monoclinic hafnium dioxide, complex of S at the O position and Sc at the Hf position by HSE (remark: a level of S_O–Sc_Hf may be missing) → metastable (0/+1) thermodynamic transition level above the valence band edge 2.89 eV, metastable (0/+1) thermodynamic transition level below the conduction band edge 2.79 eV, metastable (−1/0) thermodynamic transition level above the valence band edge 1.82 eV, metastable (−1/0) thermodynamic transition level below the conduction band edge 3.87 eV
monoclinic ZrO2 [P21/c], Ca on Zr's site next to Y on Zr's site by r²SCAN (remark: the host may rearrange around Ca_Zr–Y_Zr(-1)) → metastable (−2/−1) thermodynamic transition level above the valence band edge 1.22 eV